Computed values

BiScO3 in C2/c, N_O, 8f (0.16, 0.46, 0.37), growth conditions giving the lowest defect formation energy
functional: r2SCAN with HSE06 band edges
E_f(q = +3, EF = E_VBM): -0.11 eV
E_f(q = +2, EF = E_VBM): 1.25 eV
E_f(q = 0, EF = E_VBM): 3.94 eV
E_f(q = -1, EF = E_VBM): 5.32 eV